Calculated properties

LAK on r²SCAN geometries gives an In atom (bonded to 6 O and 1 H; to 6 O without the defect; 2.08 Å from the defect) at an O vacancy holding one H (charge -1; as H on metal; the missing O was bonded to 2 In, 1 Ga and 1 Zn; nearest metals In at 1.6 Å, In at 2.0 Å, Zn at 2.2 Å, Ga at 3.3 Å and Ga at 3.4 Å) in a-InGaZnO$_4$ (remark: such values missed their lab check, which had only other elements; a learned potential made the glass; metals trap two of the electrons, and in HSE06 such forms are almost never as stable as charge +1) a ¹¹⁵In nuclear quadrupole coupling constant (C_Q) of -144 MHz.